crystal  method  remark  dissociation energy at 0 K [eV]
MoOCl(NH₂) → MoCl(NH₂) + O (gas phase)  B2GP-PLYP-D3(BJ)//ωB97X-D3(BJ)  not checked against measurements; a ground state's spin is unsure  6.72
SbFBr → SbF + Br (gas phase)  PBE0-D3(BJ)//ωB97X-D3(BJ)  not checked against measurements  2.85
CHFI₂ → CHI₂ + F (gas phase)  CCSD(T)//ωB97X-D3(BJ)  not checked against measurements  4.38
AlCl(AsH₃) → Al(AsH₃) + Cl (gas phase)  r²SCAN-D4//ωB97X-D3(BJ)  not checked against measurements  4.91